Calculated properties

[DFT-r2SCAN] SnGe (111) surface (space group P2₁/m): E_surf = 0.76 J/m2